Q: What does r²SCAN give for BaNbO3 (P63/mmc, No. 194)?
A: The DOS near EF (about ±0.4 eV) is 0.211 states/eV per atom.

Q: What does PBEsol give for Ga4Al2As3Bi3 (P3m1, No. 156)?
A: The c44 is 23.61 GPa, the Poisson's ratio from the Hill-averaged bulk and shear moduli is 0.293, the longitudinal wave velocity of the polycrystalline aggregate is 3.767 km s⁻¹, the polycrystalline shear wave velocity is 2.039 km s⁻¹ and the θD from the mean sound velocity is 225.5 K.

Q: What does optB88-vdW give for AgNCO (R3m, No. 160)?
A: The calculated direct band gap is 1.812 eV.

Task: estimate the evGW@r2SCAN result for 4H-GeC (P63mc) (-1.5% uniaxial strain along [0001]).
Answer: calculated direct band gap 4.355 eV

Q: What does WC give for MnFe11Ir4 (Pm-3m, No. 221) (+1.6% biaxial strain in the (001) plane)?
A: The magnetic moment is 2.21 μB/atom.

Q: What does PET-OMat-S (machine-learned potential) give for LiAg2PS4 (I-42m, No. 121)?
A: The volume is 21.6 Å^3/atom.

Task: estimate the PBEsol result for a nanosheet of SnS2.
Answer: electron affinity χ 5.21 eV

Q: What does PBEsol give for FeRu2Co2Pt4 (Cm)?
A: The volume is 13.3 Å^3/atom.